crystal; theory; remark; formation energy of substitutional Si on the Al site (referenced to the elemental solids) [eV]; E_segr from a like site at 4.1 Å depth to this site (negative if exothermic) [eV]
Si in place of one Al atom in the top plane of the Al/Co-terminated CoAl(110) surface; BEEF-vdW on rescaled rev-vdW-DF2 geometries; the same calculation in rev-vdW-DF2 missed its lab check on pure metals; -0.28; -0.26